Computed values

With PBEsol, we obtain for SrSnGe (P-6m2) (on the lattice of SrAlGe) a density of states within about 0.2 eV of the Fermi energy of 0.548 states/eV per atom, an average band velocity magnitude at E_F of 6.392 10⁵ m/s, a direction-averaged ω_p of 5.521 eV, a free-carrier plasma energy in the ab plane of 6.300 eV, an ω_p ∥ c of 3.474 eV and a ρ × λ (directional average) of 12.48 10⁻¹⁶ Ω m².
Calculations on TaWTi2 (#216) with PBEsol yield a density of states within about 0.2 eV of the Fermi energy of 1.762 states/eV per atom, an average band velocity magnitude at E_F of 3.638 10⁵ m/s, a near-E_F spin polarization of 0.02 %, a G_Hill of 49.67 GPa, an E_Hill of 136.6 GPa and a c11 of 237.8 GPa.
With PBE, we obtain for Ag2InSn (P4/mmm) a density of states within about 0.2 eV of the Fermi energy of 0.371 states/eV per atom and an average band velocity magnitude at E_F of 10.96 10⁵ m/s.
Calculations on SrLi (Pm-3m) with PBEsol yield a density of states within about 0.2 eV of the Fermi energy of 1.050 states/eV per atom, an average band velocity magnitude at E_F of 4.585 10⁵ m/s, a direction-averaged ω_p of 4.638 eV and a ρ × λ (directional average) of 12.45 10⁻¹⁶ Ω m².
With PBEsol, we obtain for D022 VAl3 (I4/mmm) (-2.4% uniaxial strain along [110]) (remark: doubtful) a density of states within about 0.2 eV of the Fermi energy of 0.197 states/eV per atom.
Calculations on silver subfluoride (Ag2F) (uniaxial strain ∥ [1-100]: +1%) with PBE yield a density of states within about 0.2 eV of the Fermi energy of 0.121 states/eV per atom.
Calculations on bcc Ba (uniaxial strain ∥ [111]: -2.4%) with LDA yield a density of states within about 0.2 eV of the Fermi energy of 1.217 states/eV per atom, an average band velocity magnitude at E_F of 3.958 10⁵ m/s, a direction-averaged ω_p of 3.625 eV, a free-carrier plasma energy in the ab plane of 3.653 eV, an ω_p ∥ c of 3.569 eV and a ρ × λ (directional average) of 19.71 10⁻¹⁶ Ω m².
With LDA, we obtain for TiNbN2 (#187) (keeping the TiMoN2 lattice) a density of states within about 0.2 eV of the Fermi energy of 0.558 states/eV per atom and an average band velocity magnitude at E_F of 2.648 10⁵ m/s.